Simulation summary

## LiBiZnO4 (Imma)
r²SCAN shifted to the HSE06 gap results
refractive index at long wavelengths: 2.01
electronic permittivity: 4.05
refractive index at 589 nm: 2.09
birefringence at long wavelengths: 0.152
birefringence at 589 nm: 0.161
onset of direct absorption at 1 per μm: 3.17 eV

## Cu2Ga2Se7Cl8 (C2/c, no. 15)
r²SCAN+rVV10 shifted to the HSE06 gap results
refractive index at long wavelengths: 2.11
electronic permittivity: 4.46
refractive index at 589 nm: 2.25
birefringence at long wavelengths: 0.150
birefringence at 589 nm: 0.235
onset of direct absorption at 1 per μm: 2.75 eV

## C14H22O8P2S2 (P-1, no. 2)
r²SCAN+rVV10 shifted to the HSE06 gap results
refractive index at long wavelengths: 1.74
electronic permittivity: 3.03
refractive index at 589 nm: 1.79
birefringence at long wavelengths: 0.249
birefringence at 589 nm: 0.295
Abbe number: 21

## InSiSe3 (C2/m, no. 12)
r²SCAN+rVV10 shifted to the HSE06 gap results
refractive index at long wavelengths: 2.84
electronic permittivity: 8.09
refractive index at 589 nm: 3.21
birefringence at long wavelengths: 0.043
birefringence at 589 nm: 0.195
onset of direct absorption at 1 per μm: 1.71 eV

## PbAsF5 (P1, no. 1)
r²SCAN shifted to the HSE06 gap results
refractive index at long wavelengths: 1.73
electronic permittivity: 2.99
refractive index at 589 nm: 1.76
birefringence at long wavelengths: 0.070
birefringence at 589 nm: 0.077
Abbe number: 40

## CuInZrS3 (P21/m, no. 11)
r²SCAN shifted to the HSE06 gap results
refractive index at long wavelengths: 3.09
electronic permittivity: 9.53
refractive index at 589 nm: 3.64
birefringence at long wavelengths: 0.170
birefringence at 589 nm: 0.731
onset of direct absorption at 1 per μm: 1.42 eV

## C10H10N4S (P-1)
r²SCAN+rVV10 shifted to the HSE06 gap results
refractive index at long wavelengths: 1.89
electronic permittivity: 3.57
refractive index at 589 nm: 1.98
birefringence at long wavelengths: 0.562
birefringence at 589 nm: 0.688
Abbe number: 11

## Ca4Bi2O (P21/m, no. 11)
r²SCAN shifted to the HSE06 gap + SOC results
refractive index at long wavelengths: 3.77
electronic permittivity: 14.2
refractive index at 589 nm: 3.66
birefringence at long wavelengths: 0.547
birefringence at 589 nm: 0.282
onset of direct absorption at 1 per μm: 0.19 eV

## LiTaO2 (P63/mmc, no. 194)
r²SCAN shifted to the HSE06 gap results
refractive index at long wavelengths: 2.64
electronic permittivity: 6.96
refractive index at 589 nm: 2.86
birefringence at long wavelengths: 0.821
birefringence at 589 nm: 1.071
onset of direct absorption at 1 per μm: 2.71 eV

## tricalcium uranate (R-3, no. 148)
r²SCAN shifted to the HSE06 gap results
refractive index at long wavelengths: 1.87
electronic permittivity: 3.51
refractive index at 589 nm: 1.91
birefringence at long wavelengths: 0.016
birefringence at 589 nm: 0.018
Abbe number: 34

## Ac(CN2)I (P21/m, no. 11)
r²SCAN shifted to the HSE06 gap results
refractive index at long wavelengths: 2.19
electronic permittivity: 4.80
refractive index at 589 nm: 2.26
birefringence at long wavelengths: 0.435
birefringence at 589 nm: 0.488
Abbe number: 23

## Cu2CdGeTeS3 (Cm, no. 8)
r²SCAN shifted to the HSE06 gap results
refractive index at long wavelengths: 2.89
electronic permittivity: 8.35
refractive index at 589 nm: 3.26
birefringence at long wavelengths: 0.171
birefringence at 589 nm: 0.316
onset of direct absorption at 1 per μm: 1.30 eV